Simulation summary

r2SCAN+U gives BaY<sub>2</sub>CoO<sub>5</sub> in P2<sub>1</sub>/c a shear modulus of 63 GPa and an elastic modulus (E) of 164 GPa.

r2SCAN predicts that Y3HfN4 in Cmmm has a shear modulus of 147 GPa and an elastic modulus (E) of 353 GPa.

r2SCAN predicts that Sc<sub>3</sub>SiTe<sub>2</sub> in R-3m has a shear modulus of 44 GPa and an elastic modulus (E) of 109 GPa.

r2SCAN gives Sc<sub>4</sub>AlN<sub>3</sub> in P6<sub>3</sub>/mmc a shear modulus of 111 GPa and an elastic modulus (E) of 267 GPa.

r2SCAN gives Sc4Pt3Al16 in P4/mmm a shear modulus of 58 GPa and an elastic modulus (E) of 149 GPa.

r2SCAN+rVV10 predicts that IrGeAs in P21/c has a shear modulus of 114 GPa and an elastic modulus (E) of 281 GPa.

r2SCAN gives UB<sub>12</sub> (uranium dodecaboride) in Fm-3m a shear modulus of 234 GPa and an elastic modulus (E) of 527 GPa.

r2SCAN+rVV10 gives Sb4Se3S3 in P21/m a shear modulus of 14 GPa and an elastic modulus (E) of 36 GPa.